First-principles data

When As2Ga5InN4 (Cm) is calculated with MACE-MPA-0 (machine-learned potential), the ΔEf is -0.17 eV per atom. When Co3Fe4Ni (Cmmm) (under biaxial strain of -1.5% in the (001) plane) is calculated with DFT-PBEsol (remark: doubtful), the lattice constant a is 5.712 Å, the b is 7.701 Å, the c-axis lattice parameter is 3.959 Å and the maximum distance from Fe to its first-shell neighbors is 2.917 Å. We ran WC on InAlNSb (R3m) (+3% shear strain between [0001] and [1-100]) (remark: doubtful) and found that its average electron speed at the Fermi level is 3.959 10⁵ m/s. When BaCuF3 (Pm-3m) is calculated with DFT-PBE, the computed band gap Eg is 0.00 eV. We ran SCAN on O6RuSr2Zr (I4/m) and found that its density of states N(E) averaged over approximately EF ± 0.2 eV is 0.710 states/eV per atom and its highest spin magnetic moment among all atomic sites is 0.000 μ_B. When H2TiTeO6 (R-3) is calculated with DFT-PBE, the computed minimum direct band gap is 2.316 eV. When MgCd2PAs (P3m1) (+2.4% uniaxial strain along [11-20]) is calculated with MACE-MPA-0 (machine-learned potential) (remark: without LO-TO splitting), the highest-frequency Γ mode without LO–TO splitting is 206 cm⁻¹. When O6PbSn2Sr (P4/mmm) is calculated with SevenNet-0 (machine-learned potential), the lowest optical phonon frequency at Γ (imaginary shown as negative) is -92.21 cm⁻¹. We ran DFT-PBEsol on GeO8SiSn2 (Pmmm) (+1.5% shear, axes [010] and [100]) and found that its conduction-band effective mass is 0.22 m_0. When F4SnSr (R-3m) is calculated with SevenNet-l3i5 (machine-learned potential), the V/N is 16.8 A^3/atom. When AgMgSbZn (F-43m) is calculated with SevenNet-l3i5 (machine-learned potential) (remark: without LO-TO splitting), the highest-frequency Γ mode without LO–TO splitting is 128 cm⁻¹. When CuMgZn (Imma) (uniaxial [100] strain of +3.6%) is calculated with DFT (LDA) (remark: doubtful), the mean ε_trans is -0.845 %. We ran MACE-MPA-0 (machine-learned potential) on Ba2CuHgO4 (P4/mmm) (uniaxial [100] strain of +0.5%) and found that its V/N is 19.0 A^3/atom. When InAl3PAs3 (Pm) (-2.4% uniaxial strain along [001], other dimensions held) is calculated with DFT (LDA), the conduction-band effective mass is 0.27 m_0. When BN2Sc (Cm) (external pressure of 12 GPa) is calculated with rev-vdW-DF2 (remark: doubtful: the gap is so narrow that the bands may be inverted), the conduction-band effective mass is 0.71 m_0. When O2PbSn (P4mm) (-4.5% equibiaxial strain in (001), other strain components zero) is calculated with r²SCAN+rVV10 (remark: without LO-TO splitting), the highest-frequency Γ mode without LO–TO splitting is 546 cm⁻¹.